Calculated properties

r²SCAN gives interstitial Li in amorphous SiOCN containing 11% H (q = +1, mean over supercells) (remark: not checked against measurements; the glass is a bond-switching model) a barrier to migrate 10 Å from its lowest site of 0.89 eV. LC-ωPBE-D3(BJ)/SMD//B3LYP-D4 gives the aqueous cleavage of the Y-O bond of Y(OH)2(H2O)-OSi(OH)3 (a cluster model of a silicate of Y) by HCl (3 further explicit waters, etchant at 1 mol/L, its parts already together, a path on which the metal first binds the new group) (remark: this method missed its lab check; includes the metal's uptake of water; the metal may hold too few waters; forms with a further bridge, which can be much lower, were left out) a Gibbs energy of the reactant complex relative to the separated reactants (25 °C) of -103.7 kJ/mol, a Gibbs energy of the first transition state relative to the separated reactants (Y-Cl forms, 25 °C) of -89.4 kJ/mol, a Gibbs energy of the intermediate relative to the separated reactants (with the bond whole and a new group other than water on the metal, 25 °C) of -104.4 kJ/mol, a Gibbs energy of the second transition state relative to the separated reactants (Y-O breaks, 25 °C) of -68.5 kJ/mol and a Gibbs energy of the product complex relative to the separated reactants (25 °C) of -77.0 kJ/mol. rev-vdW-DF2 gives N2H4 adsorbed on Rh(111) precovered with 1.3 acac per nm² (1.57 nm² cell, acac: acetylacetonate) a shortest bond from adsorbate N to surface Rh of 2.12 Å, a longest N-H bond length within the adsorbate of 1.05 Å and a N-N bond length within the adsorbate of 1.47 Å. r2SCAN+rVV10//rev-vdW-DF2 predicts that Sc(C$_2$H$_5$)Br$_2$(ads) → ScBr$_2$(ads) + C$_2$H$_5$(ads) on mixed-terminated (Al/Sc) Al$_3$Sc(111) (remark: this method puts whole depositions too far uphill) has a reaction energy (each species adsorbed separately) of 0.07 eV. r²SCAN gives Mo self-diffusion along the Σ3 (110) twist grain boundary in bcc Mo (remark: this method missed its lab check) a formation energy of the Mo vacancy of 2.70 eV and a formation energy of the Mo self-interstitial of 6.54 eV. r2SCAN+rVV10 predicts that a substrate-free GeO$_2$ film (tetragonal rutile, P42/mnm) with (101) orientation and 7 layers of cations (clean surface) (remark: not checked against measurements) has a surface stress along the cell's 4.40 Å edge (positive if tensile) of 0.29 N/m, a surface stress perpendicular to the cell's 4.40 Å edge (positive if tensile) of 1.29 N/m and a magnitude of the shear surface stress along the cell's 4.40 Å edge of 0.00 N/m. HSE06 ΔSCF predicts that an O atom (bonded to 2 Si at 1.63 to 1.64 Å with an angle of 144°; 3.3 Å from the defect's centre; 0.9 Å into the amorphous SiO2 from the interface) at a Si dangling bond (backed by three Si, a centre of the Pb family) (charge +1; 1.0 Å into the Si from the interface) in a stack of SiO$_2$/Si(110) stack (remark: atoms' shifts narrowly missed their lab check; one small model of the interface) has a core-level O 1s binding-energy shift (relative to the mean line inside the amorphous SiO2 without the defect) of -0.40 eV. r2SCAN-D4//ωB97X-D3(BJ) predicts that gaseous W(CO)2(PH3) (name: dicarbonyl(phosphine)tungsten) (remark: not checked against measurements; a ground state's spin is unsure) has an adiabatic ionization energy of 7.19 eV. r2SCAN ΔSCF predicts that an In atom (neighbours O at 2.03, 2.08, 2.10, 2.27 and 2.34 Å; nearest metal Zn at 2.93 Å; 2.61 Å from the defect) at interstitial H (charge +1; as a hydroxyl; nearest metals In at 2.6 Å, In at 2.6 Å, In at 3.0 Å, Ga at 3.0 Å and Zn at 3.3 Å) in amorphous InGaZnO4 of low density (4.75 g/cm³) (remark: not checked against measurements; a learned potential made the glass; without the cell's charged background, about 0.2 eV higher per unit of positive charge) has a core-level In 3d binding-energy shift (relative to its element's mean in the defect-free film) of 0.05 eV. ωB97M-V//ωB97X-D3(BJ) predicts that the gas-phase dissociative electron attachment e⁻ + MeNHNH2 → CH3NNH2⁻ + H (parent molecule: methylhydrazine) (remark: not checked against measurements) has a thermochemical threshold energy at 0 K of 3.45 eV. optB88-vdW//r2SCAN+rVV10 gives the reaction O-H* + HfCp2Me2 → O-Hf(C5H5)2Me* + CH4 (HfCp2Me2 = bis(cyclopentadienyl)dimethylhafnium) on amorphous MoO3 with 4.1 OH per nm² (a model of molybdenum's native oxide) (1.46 nm² cell) (remark: r2SCAN+rVV10 missed its lab check on barriers; from a constrained structure, not a true saddle; one patch of a glass that a learned potential made) an activation barrier (from the adsorbed state) of 0.63 eV and a transition-state energy (relative to the separated reactants) of -0.39 eV. PBEsol gives wurtzite AlN co-doped with Ca (16.7% of cation sites) and Si (16.7% of cation sites) (film orientation (0001), -1% biaxial strain, single quasi-random Al$_{32}$Ca$_8$Si$_8$N$_{48}$ supercell, mono-domain) (remark: not checked against measurements) a piezoelectric constant e31 of -0.68 C/m², a piezoelectric constant e15 of -0.46 C/m² and a piezoelectric constant e31,f of a clamped film of -1.03 C/m². r²SCAN predicts that a Zn atom (bonded to 4 O; 2.32 Å from the defect) at interstitial H (charge +1; as a hydroxyl; nearest metals Zn at 2.3 Å, Zn at 2.4 Å, In at 2.6 Å, In at 2.6 Å and In at 2.8 Å) in amorphous indium gallium zinc oxide with an atomic ratio of In:Ga:Zn = 3:1:2 (remark: such values missed their lab check; a learned potential made the glass) has a quadrupole coupling C_Q of ⁶⁷Zn of -12.4 MHz and a field-gradient asymmetry η of 0.48. vdW-DF-cx gives the C54 TiSi2(001) / one sheet of h-BN / C54 TiSi2(001) junction (listed from the bottom up, matched at 1:4:1 surface cells, strained by up to 2.8%, each crystal's close-packed rows turned from the last one's by 29° then 29°, with a the shortest axis and c the longest, taking the sheet's zigzag rows) (remark: the same calculation in r2SCAN missed its lab check; an idealized interface) a work of adhesion (between the h-BN and the upper TiSi2) of 0.70 J/m². ωB97M-V//ωB97X-D3(BJ) gives the gas-phase ion-pair formation e⁻ + Mo(O)Me → MoMe⁺ + O⁻ + e⁻ (remark: not checked against measurements; unsure, as CCSD(T) disagrees) a thermochemical threshold energy at 0 K of 11.66 eV. ωB97M-V//r2SCAN+rVV10 gives the reaction [C2H3O2]* + Hf(NMe2)4 → NMe2* + [C2H3O2]Hf(NMe2)3 (Hf(NMe2)4 = tetrakis(dimethylamido)hafnium) at a full inhibitor layer of acetic acid (bound by AcOH + OH* → C2H3O2* + H2O; 3.4 per nm²), less one molecule per cell, on amorphous SiO$_2$ surface with an OH density of 4.1 nm⁻² (simulation cell cross-section 1.45 nm²) (remark: not checked against measurements; an unconfirmed saddle; one patch of a glass that a learned potential made; the slab has a lower form) a transition-state energy (relative to the separated reactants) of -0.84 eV and an activation barrier (from the adsorbed state) of 0.24 eV. PBE0-D3(BJ)//ωB97X-D3(BJ) gives the gas-phase dissociative electron attachment e⁻ + Si(NH2)2 → Si(NH2)⁻ + NH2 (remark: not checked against measurements; a ground state's spin is unsure) a thermochemical threshold energy at 0 K of 4.03 eV. RPBE predicts that Si substituting for Al at the Σ7 (321)[$\bar{1}$11] symmetric tilt grain boundary in CsCl-type RuAl (one impurity atom per 1.00 nm²) (remark: not checked against measurements) has a segregation energy from a substitutional site in bulk RuAl (negative if bound) (most stable site) of -0.25 eV. RPBE ΔSCF on r2SCAN+rVV10 geometries predicts that a surface Si atom (bonded to 3 Si and 4 Ti, and to O of the adsorbate; level with the adsorbate-free surface's top heavy atom) beside intact adsorbed EtCOOH on bare C54-TiSi2(001) (coverage 0.64 per nm²) (remark: its lab check passed, but had no case like this; the thin slab distorts; the surface is metastable, as it has a lower form; a bond of the surface opens) has a core-level Si 2p3/2 binding energy (from the Fermi level, calibrated to one measured line) of 99.86 eV and a core-level Si 2p3/2 binding-energy shift (relative to the substrate's own line) of 0.78 eV. rev-vdW-DF2//r2SCAN+rVV10 predicts that O$_2$ adsorbate on a fluorinated m-HfO$_2$($\bar{1}$11) slab, 18.3 F atoms/nm² (associative (non-dissociative) adsorption at 0.76 nm⁻²) (remark: not checked against measurements; the surface is metastable, as it has a lower form) has an adsorption energy (negative if bound) of -0.10 eV. transition-state theory on rev-vdW-DF2//r2SCAN+rVV10 predicts that the reaction SiH2Cl2(g) → SiHCl2* + H* (dissociative adsorption) at the two atoms of one dimer (bare Si and bare Si) on clean Si(001)-2x1, one subsurface As just under the site (periodic surface cell, 2.36 nm²) (remark: r2SCAN+rVV10 missed its lab check on barriers) has a log10 of the rate of crossing the barrier in s⁻¹ (from the gas at 1 Torr, per free site, 400 °C) of 1.0, a log10 of the rate of crossing the barrier in s⁻¹ (from the gas at 1 Torr, per free site, 600 °C) of 1.1, a log10 of the rate of crossing the barrier in s⁻¹ (from the gas at 1 Torr, per free site, 800 °C) of 1.2, a log10 of the rate of crossing the barrier in s⁻¹ (from the gas at 1 Torr, per free site, 1000 °C) of 1.3, a log10 of the rate constant of crossing the barrier in s⁻¹ (from the adsorbed state, 400 °C) of 9.9 and a log10 of the rate constant of crossing the barrier in s⁻¹ (from the adsorbed state, 600 °C) of 10.4. BEEF-vdW on rev-vdW-DF2 geometries predicts that an ordered monolayer of the carboxylic acid C12H24O2 (R-COOH → RCOO* + H*, R = undecyl, H* on a surface anion) on clean Cu$_2$O(111) surface (molecular coverage 4.84 nm⁻², 3 per periodic cell) (remark: not checked against measurements; a non-stoichiometric surface may be more stable; not every molecule is bonded to the surface; protons moved, so the layer isn't quite the equation's product; includes a rearrangement of the surface) has a reaction energy per molecule (from the uncoated surface and the gas, negative if favourable) of -1.73 eV. r2SCAN+rVV10 gives free-standing h-BN monolayer with one hexagonal ring removed and its 6 rim atoms each terminated with one H, plus one Ag adatom (at the relaxed adatom position) (remark: this method missed its lab check) a distance from the sheet's mid-plane of 2.11 Å. HSE06 ΔSCF on r2SCAN+rVV10 geometries gives a Hf atom (bonded to 3 N and 5 C, and to Si of the surface) of intact adsorbed HfCp(NMe2)3 on clean Si(100)-p(2×2) with buckled dimers (θ = 0.85 nm⁻²) (remark: not checked against measurements; partly dissociated, with a bond stretched by over 18%; less sure, as electrons probably drifted into a level that the hole pulls down; less sure for a transition metal in a compound) a core-level Hf 4f7/2 binding-energy shift (relative to Hf bonded to 3 N and 5 C in gaseous HfCp(NMe2)3) of 1.17 eV.